Computed values

compound, theory, remark, result
zircon-type CaCrO₄(100)/tetragonal CuGaS₂(101), r²SCAN+rVV10, -, W_sep 0.38 J/m²; minimum interfacial distance 1.94 Å; interface dipole potential -0.36 eV
Pt(111)/TaN-terminated Ta₂N(10−11), r²SCAN+rVV10, this method failed its lab check, W_sep 3.79 J/m²; work of adhesion (limited to the metal's work of cohesion) 3.79 J/m²; contact angle 37 degrees
Pd(001)/PtCoO₂(01−12), r²SCAN+rVV10, -, W_sep 2.36 J/m²; work of adhesion (limited to the metal's work of cohesion) 2.36 J/m²; contact angle 83 degrees; interfacial separation 1.83 Å
tetragonal Nb₅Te₄(110)/tetragonal LaCuOSe(100), r²SCAN+rVV10, this method failed a lab check: work of separation, W_sep 0.61 J/m²